rhombohedral SnSi₇ (#160) by r²SCAN -> lowest optical phonon frequency at Γ (imaginary shown as negative) 64.85 cm-1, average lattice thermal conductivity at 300 K 49.22 W m⁻¹ K⁻¹, κph(300 K) perpendicular to the c axis 63.36 W m⁻¹ K⁻¹, average κL at 300 K (isotopically pure) 54.66 W m⁻¹ K⁻¹
trigonal ZrN₂O₆F₂ (#164) by r2SCAN+D3(BJ) -> lowest optical phonon frequency at Γ (imaginary shown as negative) -95.80 cm-1
rhombohedral NiRhF₆ (#148) by r²SCAN -> lowest optical phonon frequency at Γ (imaginary shown as negative) 149.2 cm-1
tetragonal RuSi₂ (#140) by HSEsol -> lowest optical phonon frequency at Γ (imaginary shown as negative) 68.63 cm-1
delafossite YCuO₂ (#166), shear strain of +1.5% between the [112̄0] and [11̄00] directions by r²SCAN -> lowest optical phonon frequency at Γ (imaginary shown as negative) 122.2 cm-1
monoclinic CsI₂ (#12), shear strain of +2.25% between the [010] and [100] directions by PBEsol -> lowest optical phonon frequency at Γ (imaginary shown as negative) 11.83 cm-1, orientationally averaged electronic relative permittivity εr,∞ 4.610, long-wavelength index of refraction (isotropic average) 2.147
3R-NbS₂, -1% (0001) biaxial strain by GFN1-xTB (tight binding) (remark: doubtful: it relaxed to a cell whose proportions differ from the given one's by over 8%) -> lowest optical phonon frequency at Γ (imaginary shown as negative) 157.4 cm-1
rhombohedral KLaSSe (#160) by PBEsol -> lowest optical phonon frequency at Γ (imaginary shown as negative) 93.76 cm-1, orientationally averaged electronic relative permittivity εr,∞ 5.168, average lattice thermal conductivity at 300 K 3.245 W m⁻¹ K⁻¹, κph(300 K) perpendicular to the c axis 4.172 W m⁻¹ K⁻¹, κL,c(300 K) 1.391 W m⁻¹ K⁻¹, average κL at 300 K (isotopically pure) 3.281 W m⁻¹ K⁻¹
hexagonal CdTe, -1% uniaxial deformation along [0001] by r²SCAN -> lowest optical phonon frequency at Γ (imaginary shown as negative) 27.64 cm-1
tetragonal Mg₃Cu₂In (#123), +0.75% (001) biaxial strain by PET-MAD-S 1.6 (machine-learned potential) -> lowest optical phonon frequency at Γ (imaginary shown as negative) 69.22 cm-1
monoclinic Ca₂La₂CuAgP₄ (#8) by MACE-MPA-0 (machine-learned potential) -> lowest optical phonon frequency at Γ (imaginary shown as negative) 65.45 cm-1
rhombohedral GaScO₃ (#161) by PBEsol -> lowest optical phonon frequency at Γ (imaginary shown as negative) 169.6 cm-1, average lattice thermal conductivity at 300 K 9.410 W m⁻¹ K⁻¹, κph(300 K) perpendicular to the c axis 9.309 W m⁻¹ K⁻¹, κL,c(300 K) 9.613 W m⁻¹ K⁻¹, average κL at 300 K (isotopically pure) 9.441 W m⁻¹ K⁻¹
cubic TiRh₃ (#221), -3% uniaxial deformation along [111] by PBEsol -> lowest optical phonon frequency at Γ (imaginary shown as negative) 166.2 cm-1
trigonal HfTi₃C₂As₂ (#156) by PBEsol -> lowest optical phonon frequency at Γ (imaginary shown as negative) 102.3 cm-1, ρab (phonon-limited, 300 K) 41.31 μΩ·cm, e-ph resistivity at 300 K (I ∥ c) 29.35 μΩ·cm, electron-phonon mass enhancement parameter λ 0.616, electron mean free path λ (300 K) 3.713 nm
hexagonal CaAuP (#194) by BEEF-vdW -> lowest optical phonon frequency at Γ (imaginary shown as negative) 52.18 cm-1
InGa2SbAs2 (Imm2) by PBEsol -> lowest optical phonon frequency at Γ (imaginary shown as negative) 41.90 cm-1, average lattice thermal conductivity at 300 K 11.22 W m⁻¹ K⁻¹, average κL at 300 K (isotopically pure) 11.31 W m⁻¹ K⁻¹
orthorhombic VWIrPt (#47) by PET-OMat-S (machine-learned potential) -> lowest optical phonon frequency at Γ (imaginary shown as negative) 66.95 cm-1
monoclinic Gd₂Si₂O₇ (#12), pressure: 10 GPa by PBEsol -> lowest optical phonon frequency at Γ (imaginary shown as negative) 68.56 cm-1
RbNaMgO2 (C2/c), at 10 GPa by r²SCAN -> lowest optical phonon frequency at Γ (imaginary shown as negative) 74.37 cm-1, orientationally averaged electronic relative permittivity εr,∞ 2.864, long-wavelength index of refraction (isotropic average) 1.692
Ag2CdGeTe2Se2 (C2) by PET-OMAD-S (machine-learned potential) -> lowest optical phonon frequency at Γ (imaginary shown as negative) 26.87 cm-1
trigonal SnSi₅C₆ (#157) by PET-MAD-S 1.6 (machine-learned potential) -> lowest optical phonon frequency at Γ (imaginary shown as negative) 194.4 cm-1, average lattice thermal conductivity at 300 K 128.1 W m⁻¹ K⁻¹, κph(300 K) perpendicular to the c axis 126.3 W m⁻¹ K⁻¹, κL,c(300 K) 131.8 W m⁻¹ K⁻¹, average κL at 300 K (isotopically pure) 147.9 W m⁻¹ K⁻¹
hexagonal WRu₅ (#189) by PET-OMAD-S (machine-learned potential) -> lowest optical phonon frequency at Γ (imaginary shown as negative) 151.6 cm-1
rhombohedral Zn₄S₃Te (#160) by PBE0 -> lowest optical phonon frequency at Γ (imaginary shown as negative) 42.97 cm-1
tetragonal LiYSn₂ (#139) by PBEsol -> lowest optical phonon frequency at Γ (imaginary shown as negative) 97.61 cm-1, ρab (phonon-limited, 300 K) 28.14 μΩ·cm, e-ph resistivity at 300 K (I ∥ c) 33.99 μΩ·cm, electron-phonon mass enhancement parameter λ 0.459, electron mean free path λ (300 K) 7.328 nm